We ran r2SCAN on HSE06 geometries on a substitutional vanadium impurity at the germanium site in rutile GeO$_2$ (charge -1, spin 1, about D2h symmetry, nucleus: Ge with 6 O at 1.85 to 1.93 Å, 3.42 Å from the atom with the most spin, mean of 4 alike) (remark: the isotropic part lacks core polarization) and found that its isotropic ⁷³Ge hyperfine constant is -4.77 MHz and its ⁷³Ge anisotropic hf coupling A$_{aniso}$ (A∥ = A$_{iso}$ + 2A_aniso) is -0.12 MHz.
When the reaction Ga(C2H5)2* → GaC2H5* + H* + C2H4(g) (β-hydride elimination; the group's β H atom goes to a surface Ga atom that is three or more bonds from its site) at two bonded surface atoms (Ga-H and Sb-Ga(C2H5)2) on otherwise bare GaSb(110) (periodic surface cell, 1.58 nm²) is calculated with transition-state theory on HSE06-D3(BJ)//r2SCAN+rVV10 (remark: not checked against measurements; the products lie above the transition state), the log₁₀ of the first-order rate constant for barrier crossing at 400 °C, in s⁻¹ is 2.3, the log₁₀ of the first-order rate constant for barrier crossing at 550 °C, in s⁻¹ is 4.3 and the log₁₀ of the first-order rate constant for barrier crossing at 700 °C, in s⁻¹ is 5.6.
When an H atom (neighbours In at 1.72 Å (which has 5 O); nearest O at 2.34 and 2.51 Å) at interstitial H (charge -1; as H on metal; nearest metals In at 1.7 Å, Ga at 2.3 Å, Ga at 2.7 Å, Ga at 2.9 Å and Ga at 3.0 Å) in amorphous In-Ga oxide (In:Ga = 1:5) is calculated with HSE06 on r2SCAN geometries (remark: such values missed their lab check, which had only other elements; a learned potential made the glass; usually not the lowest form at this charge; includes a lasting rearrangement of the glass), the NQCC C_Q for ²H is 0.070 MHz and the electric field gradient asymmetry parameter is 0.09.
When a substitutional zinc impurity at the aluminum site next to a substitutional zinc impurity at the aluminum site in corundum (Al$_2$O$_3$) (charge 0, spin 1, about Ci symmetry, nucleus: Al with 6 O at 1.84 to 2.00 Å, 1.85 Å from the atom with the most spin, mean of 2 alike) is calculated with HSE06 (remark: HSE06, which gave the structure, may spread the hole too far), the quadrupole coupling constant C$_Q$(²⁷Al) is 2.30 MHz, the asymmetry parameter η is 0.49, the spin density integrated over the atom's Voronoi cell is -0.005 electrons, the s-orbital spin population in the atom's PAW sphere is -0.002 electrons, the p contribution to the site's PAW-sphere spin magnetisation is -0.004 electrons and the d-projected spin magnetization within the atom's PAW sphere is -0.001 electrons.
When In_i near the amorphous SiO$_2$/amorphous InGaZnO$_4$ interface, model 2 (host a-SiO$_2$, depth from interface 1: 0.6 Å, bonded neighbors: 6 O at q = +3, 6 O at q = +1) is calculated with HISS (remark: one site in one model; one charge is only metastable; includes a wider rearrangement of the stack; not converged with the cell's size; the same calculation in HSE06 missed its lab check), the thermodynamic transition level ε(+3/+2) relative to the valence band maximum of amorphous InGaZnO$_4$ is 3.63 eV.
We ran PBEsol on HSE06 geometries on a nitrogen vacancy defect next to a substitutional germanium impurity at the aluminum site in 2H-AlN (charge -1, spin 1/2, about Cs symmetry, nucleus: N with 4 Al at 1.89 to 1.98 Å, 1.98 Å from the atom with the most spin, mean of 2 alike) (remark: this charge is never the stable one) and found that its a$_{iso}$(¹⁴N) is 17.2 MHz, its nitrogen-14 anisotropic hyperfine parameter (A∥ − a)/2 is 1.17 MHz, its ¹⁴N quadrupole coupling constant e²qQ/h is 0.47 MHz and its spin density integrated over the atom's Voronoi cell is 0.032 electrons.
We ran r2SCAN ΔSCF on r2SCAN+rVV10 geometries on a Cl atom (in CH3AlCl2; bonded to Al, and to Ti of the surface; one of 2 alike) of reacted AlMeCl2 (inserted into a surface bond) on pristine C54 TiSi$_2$(001) (θ = 0.64 nm⁻²) (remark: its lab check passed, but had no case like this; the thin slab distorts; the surface is metastable, as it has a lower form; other products may be lower) and found that its Cl 2p3/2 BE (vs. E$_F$, one-point calibration to experiment) is 199.20 eV.
When interstitial Rh in diamond cubic Si in Fd-3m (charge +1, spin 1, about Td symmetry, nucleus: Si with 4 Si at 2.33 to 2.40 Å and 1 Rh at 2.48 Å, 2.48 Å from the atom with the most spin, mean of 4 alike) is calculated with PBEsol on HSE06 geometries (remark: not a gapped ground state in this method; the isotropic part lacks core polarization), the A$_{iso}$(²⁹Si) is -4.58 MHz and the A$_{dip}$(²⁹Si) (A∥ = A$_{iso}$ + 2A_dip) is 2.43 MHz.
We ran PBEsol on r2SCAN geometries on one impact of a neutral 50 eV Ar atom on bare Si0.5Ge0.5(100), with buckled dimers (p(2×2)) (incident along the normal, aimed at a point 0.1 Å from the highest atom, which is Ge, on a line that passes 0.09 Å from Ge at the top and 1.84 Å from Ge 1.7 Å below the top, slab at 0 K, at the moment of the greatest force on the projectile) (remark: not checked against measurements; one trajectory, not a mean) and found that its P.E. w.r.t. the resting slab and a non-interacting projectile is 30.41 eV.
We ran HSE06 on an oxygen vacancy defect next to a substitutional phosphorus impurity at the silicon site in ZrSiO$_4$ in I4$_1$/amd (charge 0, spin 1/2, about Cs symmetry, nucleus: Zr with 7 O at 2.15 to 2.29 Å, with the most spin) (remark: not checked against measurements) and found that its quadrupolar coupling constant of ⁹¹Zr is 14.8 MHz and its asymmetry parameter η is 0.81.
We ran r2SCAN on a substitutional boron impurity at the silicon site next to a substitutional aluminum impurity at the silicon site in beta-Si$_3$N$_4$ in P6$_3$/m (global-minimum configuration found for each charge state) (remark: the pair may not be bound; not checked against measurements) and found that its lowest principal value of the defect elastic dipole, q = -2, Fermi energy at the valence-band maximum (expansion positive) is -5.2 eV, its middle principal elastic dipole moment at charge -2, Fermi level at VBM (sign convention: positive expands the crystal) is -2.0 eV and its P$_{max}$(q = -2, E$_F$ = E$_{VBM}$), largest eigenvalue of the elastic dipole tensor (positive = expansion) is -1.0 eV.
We ran r2SCAN+rVV10 on the band of the torsion of OH bonded to Si (one mode per cell) at the reacting site after the step Hf-O-H* + AlMe3 → Hf-O-AlMe2* + CH4 (earlier: HfCl4 binds at O-H and loses Cl as HCl, then H2O replaces the grafted group's Cl with OH, releasing HCl (three times)) on α-cristobalite SiO$_2$(101) slab bearing 4.9 single silanols (≡Si-OH) per square nanometer of surface (supercell cross-section 1.6 nm²) (remark: such values missed their lab check in r2SCAN+rVV10; the product may have lower forms) and found that its band position (harmonic approximation) is 860 cm⁻¹.
We ran r2SCAN+rVV10//rev-vdW-DF2 on SiH$_2$Cl$_2$* → SiH$_2$Cl* + Cl* on Ta-precovered, Si-terminated TaSi$_2$(10-12) (17.7 Ta/nm²) (cell cross-section 1.53 nm^2) (remark: the same calculation in rev-vdW-DF2 missed its lab check on clean surfaces' barriers; the layer has a lower arrangement that the search missed; the surface itself rearranges; the clean surface's value is doubtful; further bonds break past the saddle) and found that its ΔE$_a$,app (covered − clean), with gas-phase reference states is -3.20 eV.
When iron at an interstitial site in HfO$_2$ in Pca2$_1$ is calculated with r2SCAN (remark: a lower state may be missing), the number of unpaired electrons per defect of charge -2 is 0.0, the on-site magnetic moment of Fe in the +5 charge state, integrated over the PAW sphere is 2.32 Bohr magnetons, the on-site magnetic moment of Fe in the +4 charge state, integrated over the PAW sphere is 1.75 Bohr magnetons, the on-site magnetic moment of Fe in the +3 charge state, integrated over the PAW sphere is 0.95 Bohr magnetons, the on-site magnetic moment of Fe in the +1 charge state, integrated over the PAW sphere is 2.76 Bohr magnetons and the on-site magnetic moment of Fe in the -1 charge state, integrated over the PAW sphere is 1.44 Bohr magnetons.
We ran rev-vdW-DF2 on the reaction Si2H6* → 2 SiH3* on Co/Si-terminated CoSi(100) precovered with 13.7 Si per nm² (cell cross-section 1.17 nm^2) (remark: not checked against measurements) and found that its energy change of the surface reaction, each species adsorbed on its own is -1.26 eV.
We ran r2SCAN on HSE06 geometries on a substitutional scandium impurity at the silicon site next to a substitutional beryllium impurity at the silicon site in 4H-SiC (4H polytype, charge -2, spin 1/2, on the hexagonal site of Si and the quasi-cubic site of Si, about Cs symmetry, nucleus: Sc with 5 C at 2.10 to 2.79 Å, part of the defect, 2.11 Å from the atom with the most spin) (remark: not checked against measurements) and found that its ⁴⁵Sc quadrupolar coupling constant C$_Q$ is 11.1 MHz.
When tungsten at an interstitial site in zinc-blende GaAs in F-43m (charge +3, spin 3/2, about Td symmetry, nucleus: As with 4 Ga at 2.37 to 2.47 Å, 5.06 Å from the atom with the most spin, mean of 4 alike) is calculated with PBEsol on HSE06 geometries (remark: the isotropic part lacks core polarization; in a test radical the isotropic part was over 25% off the all-electron value), the isotropic hyperfine coupling to arsenic-75 is 8.12 MHz and the b(⁷⁵As) (anisotropic hf term, A∥ = a + 2b) is 2.86 MHz.
We ran DD-r2SCAN on Mg on Hf's site next to interstitial H in HfZrO4 in Pc (net spin 1 μB at charge 0 and 0 μB at charge -1, in a metastable form at charge -1) (remark: one charge is never the lowest (negative U)) and found that its generalized coordinate change ΔQ, charge states 0/-1 is 2.83 amu^½ Å and its largest atomic displacement between the 0 and -1 charge states is 0.19 Å.
When the reaction H2O* → OH* + H* on Ir(111) precovered with 2.9 PF3 per nm² (1.03 nm² cell) is calculated with optB88-vdW//rev-vdW-DF2 (remark: the same calculation in rev-vdW-DF2 missed its lab check on clean surfaces' barriers), the energy barrier for the surface reaction from the adsorbed initial state is 0.84 eV, the activation barrier for the back reaction starting from separately adsorbed products is 0.56 eV and the ΔE$_a$,app (covered − clean), with gas-phase reference states is -0.01 eV.
When a gallium vacancy defect next to a substitutional titanium impurity at the gallium site in beta-Ga$_2$O$_3$ in C2/m (charge +1, spin 1/2, on the Ga site with 4 O at a mean 1.84 Å and the Ga site with 4 O at a mean 1.84 Å, about C2 symmetry, nucleus: O with 4 Ga at 1.88 to 2.10 Å, 2.79 Å from the atom with the most spin, mean of 2 alike) is calculated with HSE06 (remark: the ground state is unsure; may be spin-contaminated), the p contribution to the site's PAW-sphere spin magnetisation is 0.018 electrons.
When aqueous-phase scission of the gallium–oxygen bond in GaCl$_2$(H$_2$O)-OGa(OH)$_2$(H$_2$O) (a molecular model for Ga$_2$O$_3$) by the OH⁻ ion (with 3 extra water molecules treated explicitly, 1 mol L⁻¹ etchant, via hydrolysis) is calculated with LC-ωPBE-D3(BJ)/SMD//B3LYP-D4 (remark: this method missed its lab check; the change with temperature is unreliable; the metal has fewer neighbors than in many solids, so may react far more easily than its film; the metal may hold too few waters; ωB97M-V's barriers on metals are below measured ones; forms with a further bridge, which can be much lower, were left out), the log10 k (Eyring, per bond, k in s⁻¹, 80 °C, 1 M etchant) is 8.0.
When interstitial Ru in amorphous SnO$_2$ (charge state +4, averaged over cells) is calculated with r2SCAN (remark: not checked against measurements; a learned potential made the glass; charge or spin leaves the guest in some cells; an electronic state is unsure; a saddle is unconfirmed; a lower path may be missing), the diffusion barrier for 10 Å of travel starting at the global-minimum site is 8.20 eV.
We ran HSE06 on phosphorus on the indium site in zinc-blende InP in F-43m (charge +1, spin 1/2, about C3v symmetry, nucleus: P with 4 P at 2.28 to 2.61 Å, part of the defect, 2.61 Å from the atom with the most spin) (remark: its structure isn't quite that of the measured centre; the isotropic part lacks core polarization) and found that its smallest-magnitude principal value of the ³¹P hyperfine tensor is 2314 MHz, its intermediate-magnitude principal value of the ³¹P hyperfine tensor is 2314 MHz and its ³¹P principal hyperfine coupling constant (largest in magnitude) is 2389 MHz.
When a substitutional carbon impurity at the oxygen site in wurtzite ZnO in P6$_3$mc (N↑ − N↓ equivalent to 0 μB at q = +6 and 1 μB at q = +5, higher-lying local minimum at q = +6) is calculated with r2SCAN (remark: one charge is never the lowest (negative U); an unsure charge correction; one charge would lose its carrier to a band; from an extrapolated curve; such values missed their lab check), the lattice relaxation energy in charge state +5, starting from the relaxed structure of charge state +6 is 1.00 eV.
When gaseous RuClBr3 (name: tribromochlororuthenium) is calculated with binary-encounter-Bethe (BEB) theory on G0W0 levels//ωB97X-D3(BJ) (remark: not checked against measurements), the total electron-impact ionization cross section at 10 eV is 0.139 Å², the total electron-impact ionization cross section at 12 eV is 1.06 Å², the total electron-impact ionization cross section at 15 eV is 4.43 Å², the total electron-impact ionization cross section at 20 eV is 9.87 Å², the total electron-impact ionization cross section at 30 eV is 16.4 Å² and the total electron-impact ionization cross section at 50 eV is 21.0 Å².
We ran r2SCAN+rVV10 on the etch step (*C)3CH + HF(g) → (*C)3CF + H2(g) (HF replacing H) on diamond(111) fully capped with H (one H per top C, 1.0 ML) (supercell cross-section 0.88 nm²) (remark: this method missed its lab check on barriers) and found that its activation energy E$_a$ with respect to the adsorbed reactant state is 3.48 eV, its transition state energy E$_{TS}$ referenced to the free reactants is 3.35 eV, its reverse activation energy relative to the adsorbed products is 2.78 eV and its largest forward energy span between any two states of the reaction profile, including desorption is 3.48 eV.
When an O atom (bonded to 4 Zn; to 3 Zn without the defect; 3.58 Å from the defect) at interstitial H (charge +1; as a hydroxyl; nearest metals Ga at 2.4 Å, Zn at 2.5 Å, Zn at 2.6 Å, Ga at 2.7 Å and Ga at 3.0 Å) in amorphous Ga-Zn oxide (Ga:Zn = 2:1) is calculated with r2SCAN (remark: such values missed their lab check; a learned potential made the glass; includes a lasting rearrangement of the glass), the ¹⁷O NMR quadrupolar coupling parameter C_Q is 2.45 MHz and the electric field gradient asymmetry parameter is 0.87.
We ran DD-r2SCAN on As on Ge's site next to P on Ge's site in diamond-cubic Ge in Fd-3m (net spin 1 μB at charge +1 and 0 μB at charge 0, in a metastable form at charge 0) (remark: the pair isn't bound at some charges) and found that its generalized coordinate change ΔQ, charge states +1/0 is 2.33 amu^½ Å and its largest atomic displacement between the +1 and 0 charge states is 0.24 Å.
We ran rev-vdW-DF2 on a vertically stacked bilayer of HfSSe over SnS$_2$ (HfSSe ordered Se-Hf-S from below) in AbC BcA stacking (registry given bottom first, anions in caps, strained to a shared lattice constant a) (remark: not checked against measurements) and found that its electrostatic potential of the top vacuum region relative to the bottom one is 126.5 mV, its wavenumber of the rigid-layer shear mode is 14.1 cm⁻¹ and its rigid-layer LBM frequency is 31.4 cm⁻¹.
When a Ga atom (bonded to 4 O; 2.96 Å from the defect) at an O vacancy holding one H (charge -1; as H on metal; the missing O was bonded to 1 In and 2 Zn; nearest metals Zn at 1.8 Å, In at 1.9 Å, Zn at 1.9 Å, In at 3.1 Å and Ga at 3.5 Å) in amorphous mixed oxide of indium, gallium and zinc in the atomic proportions 3:1:2 is calculated with HSE06 on r2SCAN geometries (remark: such values missed their lab check; a learned potential made the glass; it may ionize in a larger cell; metals trap two of the electrons, and in HSE06 such forms are almost never as stable as charge +1), the nuclear quadrupole coupling constant C_Q of ⁷¹Ga is 6.3 MHz.
When the reaction Cr* + 3 F* + 3 Sn(acac)2(g) → Cr vacancy + Cr(acac)3(g) + 3 SnF(acac)(g) at a top Cr atom (originally bonded to 5 F) on fivefold site of CrF$_3$(01-12) (1.27 nm^2 surface supercell) is calculated with RPBE//r2SCAN+rVV10 (remark: r2SCAN+rVV10 missed its lab check on which materials etch; includes a rearrangement of the surface; its electronic state is in doubt), the ΔE$_{rxn}$ per atom removed (overall reaction) is 0.32 eV.
We ran PBEsol ΔSCF on HSE06+D3(BJ) geometries on a Hf atom (bonded to 7 O at 2.05 to 2.54 Å and 1 F at 2.08 Å; bonded to the added F; 3.0 Å into the amorphous HfO2 from the interface) at an O dangling bond (backed by two Hf) with F in place of the O (charge 0; 1.4 Å into the amorphous HfO2 from the interface) in a stack of non-crystalline HfO$_2$ on top of a single WSe$_2$ monolayer (remark: atoms' shifts narrowly missed their lab check; one small model of the interface; the frozen core made Hf's shifts 21% too large in test molecules) and found that its defect-induced shift in the Hf 4f binding energy of the same atom is 0.22 eV, its Hf 4f initial-state shift referenced to the same atom without the defect is 0.23 eV and its final-state component of the Hf 4f CLS vs. the same atom in the defect-free cell is -0.01 eV.